Simulation summary

Q: What does r²SCAN give for TaNbAl2 (P4/mmm)?
A: The density of states within about 0.4 eV of the Fermi level is 0.454 states/eV per atom.

Q: What does WC give for Ag10Au2AlSn3 (Pmm2) (close pair)?
A: The density of states within about 0.4 eV of the Fermi level is 0.284 states/eV per atom.